Computed values

With r2SCAN+rVV10, we obtain for the etch step (*Si)(*SiH)2SiF + HCl(g) → (*Si)(*SiH)SiClF + *SiH2 (HCl breaking the Si-Si chain bond) on Si(110) with a monolayer of H (one on each outermost Si atom) (A_cell = 1.25 nm²) (remark: its k-points omit Γ, so the gap may be too wide) an E_HOMO (slab, before reaction, vs. vacuum) of -5.45 eV and a slab LUMO energy vs. vacuum before the reaction step of -3.37 eV. Calculations on the etch step (*O)3Si(OH) + HF(g) + H2O(g) → (*O)2SiF(OH) + *OH + H2O(g) (HF breaking the Si-O back bond, with H2O as the proton's relay) on amorphous SiO2 with 1.4 free OH per nm² (at the Si that starts bonded to O at 1.62, O at 1.63, O at 1.65 and O at 1.66 Å, whose 1.66 Å bond breaks, 1.45 nm² cell) with r2SCAN+rVV10 (remark: one patch of a glass that a learned potential made; one site of one small amorphous model; other bonds change too; the surface is metastable, as it has a lower form) yield a slab HOMO energy vs. vacuum after reaction, with any gas-phase product removed of -7.47 eV, an E_LUMO − E_vac of the slab (after the step, any gaseous product desorbed) of -1.73 eV and a change in supercell dipole along the outward surface normal, from the pre-reaction surface to the post-reaction surface free of gaseous products of 0.10 e Å.